DFT results

| Compound | Space group | Case | Functional | Remark | Result |
|---|---|---|---|---|---|
| ZB InP | - | As substitutional on In, charge +1, spin 1/2, about Td symmetry, nucleus: In with 4 P at 2.55 to 2.56 Å, 6.47 Å from the atom with the most spin, mean of 12 alike | DD-PBE0 on HSE06 geometries | - | ∫(ρ↑ − ρ↓) dV over the atom's Voronoi cell 0.000 electrons |
| baddeleyite-type HfO2 | - | C–Lu complex (C_O–Lu_Hf), charge +2, spin 1/2, on the O site with 3 Hf at a mean 2.08 Å, about C1 symmetry, nucleus: Hf with 6 O at 2.06 to 2.22 Å and 1 C at 2.30 Å, 2.3 Å from the atom with the most spin | r2SCAN on HSE06 geometries | - | ∫(ρ↑ − ρ↓) dV over the atom's Voronoi cell 0.096 electrons |
| 4H-SiC | - | Ga–O complex (Ga_Si–O_C), 4H polytype, charge 0, spin 1/2, on the hexagonal site of Si and the quasi-cubic site of C, about C1 symmetry, nucleus: Si with 3 C at 1.85 Å, with the most spin | DFT-HSE06 | - | ∫(ρ↑ − ρ↓) dV over the atom's Voronoi cell 0.376 electrons; s-orbital spin population in the atom's PAW sphere 0.028 electrons; integrated p spin density inside the atomic PAW sphere 0.170 electrons; N_d↑ − N_d↓ in the atom's PAW sphere -0.001 electrons |
| alpha-Al2O3 | R-3c | Hf on Al's site next to Zr on Al's site, charge +1, spin 1/2, about C3 symmetry, nucleus: O with 3 Al at 1.84 to 1.99 Å and 1 Zr at 2.02 Å, 2.02 Å from the atom with the most spin, mean of 3 alike | r2SCAN on HSE06 geometries | - | ∫(ρ↑ − ρ↓) dV over the atom's Voronoi cell 0.021 electrons |
| α-quartz SiO2 | P3_221 | Ge–S complex (Ge_Si–S_O), charge -1, spin 1/2, about C1 symmetry, nucleus: Si with 4 O at 1.58 to 1.63 Å, 3.22 Å from the atom with the most spin | r2SCAN on HSE06 geometries | a lower, rearranged state exists | ∫(ρ↑ − ρ↓) dV over the atom's Voronoi cell 0.003 electrons |
| Si-I | - | S–N complex (S_Si–N_i), charge 0, spin 1/2, about Cs symmetry, nucleus: Si with 4 Si at 2.35 to 2.36 Å, 3.87 Å from the atom with the most spin | r2SCAN on HSE06 geometries | the cell is far too small for this state | ∫(ρ↑ − ρ↓) dV over the atom's Voronoi cell 0.010 electrons |
| diamond-cubic Ge | - | substitutional Cu, at the measured lattice, charge 0, spin 1/2, about Cs symmetry, nucleus: Ge with 1 Cu at 2.30 Å and 3 Ge at 2.45 Å, 2.3 Å from the atom with the most spin | PBEsol on HSE06 geometries | probably depends on the cell's size; sensitive to the k-mesh | ∫(ρ↑ − ρ↓) dV over the atom's Voronoi cell 0.007 electrons |
| bixbyite In2O3 | Ia-3 | Pd on In's site, charge 0, spin 1/2, on the In site with 6 O at a mean 2.18 Å, about Ci symmetry, nucleus: Pd with 6 O at 2.06 to 2.27 Å, part of the defect and with the most spin | DFT-HSE06 | - | ∫(ρ↑ − ρ↓) dV over the atom's Voronoi cell 0.644 electrons; s-orbital spin population in the atom's PAW sphere 0.002 electrons; integrated p spin density inside the atomic PAW sphere -0.003 electrons; N_d↑ − N_d↓ in the atom's PAW sphere 0.640 electrons |
| wurtzite GaN | P63mc | Fe on Ga's site next to Zn on Ga's site, charge -1, spin 5/2, about Cs symmetry, nucleus: Fe with 4 N at 1.92 to 1.98 Å, part of the defect and with the most spin | DFT-HSE06 | - | ∫(ρ↑ − ρ↓) dV over the atom's Voronoi cell 4.122 electrons; s-orbital spin population in the atom's PAW sphere 0.017 electrons; integrated p spin density inside the atomic PAW sphere 0.091 electrons; N_d↑ − N_d↓ in the atom's PAW sphere 3.923 electrons |
| wurtzite AlN | P63mc | Sc on Al's site next to Zr on Al's site, charge 0, spin 1/2, about C1 symmetry, nucleus: Zr with 4 N at 2.04 to 2.12 Å, part of the defect and with the most spin | DFT-HSE06 | - | ∫(ρ↑ − ρ↓) dV over the atom's Voronoi cell 0.323 electrons; s-orbital spin population in the atom's PAW sphere 0.027 electrons; integrated p spin density inside the atomic PAW sphere 0.013 electrons; N_d↑ − N_d↓ in the atom's PAW sphere 0.159 electrons; N_f↑ − N_f↓ in the atom's PAW sphere 0.002 electrons |
| ordered Hf0.5Zr0.5O2 | Pc | Si–Si complex (Si_Hf–Si_Hf), polar orthorhombic phase, Hf and Zr in alternate (001) planes, charge +1, spin 1/2, about C1 symmetry, nucleus: Si with 5 O at 1.68 to 1.81 Å, part of the defect, 1.81 Å from the atom with the most spin | PBEsol on HSE06 geometries | a lower, rearranged state exists | ∫(ρ↑ − ρ↓) dV over the atom's Voronoi cell -0.010 electrons |
| m-ZrO2 | - | Al–Ta complex (Al_Zr–Ta_Zr), charge -1, spin 1/2, about C1 symmetry, nucleus: Zr with 7 O at 2.04 to 2.28 Å, 3.4 Å from the atom with the most spin | DD-PBE0 on HSE06 geometries | - | ∫(ρ↑ − ρ↓) dV over the atom's Voronoi cell 0.007 electrons |
| zinc blende GaAs | F-43m | Ga–S complex (Ga_As–S_As), charge +1, spin 1, about Cs symmetry, nucleus: Ga with 3 As at 2.44 to 2.47 Å and 1 Ga at 2.52 Å, 2.52 Å from the atom with the most spin | r2SCAN on HSE06 geometries | the ground state is unsure | ∫(ρ↑ − ρ↓) dV over the atom's Voronoi cell 0.144 electrons |
| zinc blende Si0.5Ge0.5 | - | Mn substitutional on Si, an ordered alloy, charge 0, spin 3/2, about C3v symmetry, nucleus: Mn with 4 Ge at 2.45 to 2.51 Å, part of the defect and with the most spin | r2SCAN on HSE06 geometries | may be spin-contaminated; sensitive to the k-mesh | ∫(ρ↑ − ρ↓) dV over the atom's Voronoi cell 4.068 electrons |
| periclase (MgO) | - | F–Ga complex (F_O–Ga_Mg), charge +1, spin 1/2, about C4v symmetry, nucleus: F with 5 Mg at 1.95 to 2.21 Å, part of the defect, 2.55 Å from the atom with the most spin | PBEsol on HSE06 geometries | this charge is never the stable one | ∫(ρ↑ − ρ↓) dV over the atom's Voronoi cell 0.083 electrons |
| zinc blende GaP | F-43m | Mg–vacancy complex (Mg_Ga–V_P), charge -3, spin 1/2, about Cs symmetry, nucleus: Ga with 4 P at 2.35 to 2.38 Å, 4.17 Å from the atom with the most spin, mean of 2 alike | DD-PBE0 on HSE06 geometries | - | ∫(ρ↑ − ρ↓) dV over the atom's Voronoi cell 0.026 electrons |